First-principles data

α-phase Al2O3(0001) surface after hydroxylation, with an areal density of bridging OH of 15.3 nm⁻², reaction O-SiMe2(NMe2)* + H2O → O-SiMe2(OH)* + HNMe2 (co-reactant's ligand exchange; following O-H* + SiMe2(NMe2)2 → O-SiMe2(NMe2)* + HNMe2; the grafted Si is bonded to one O of the surface), surface cell area 1.37 nm² | transition-state theory on r²SCAN+rVV10 (remark: this method missed its lab check on barriers) | base-10 logarithm of the per-site rate (s⁻¹, per free site) of barrier crossing from the gas at 1 Torr and 100 °C -12.0 | base-10 logarithm of the per-site rate (s⁻¹, per free site) of barrier crossing from the gas at 1 Torr and 200 °C -9.1 | base-10 logarithm of the per-site rate (s⁻¹, per free site) of barrier crossing from the gas at 1 Torr and 300 °C -7.3 | base-10 logarithm of the per-site rate (s⁻¹, per free site) of barrier crossing from the gas at 1 Torr and 400 °C -6.0 | log₁₀ of the first-order rate constant for reaction from the adsorbed state, in s⁻¹, at 100 °C -9.9 | log₁₀ of the first-order rate constant for reaction from the adsorbed state, in s⁻¹, at 200 °C -5.4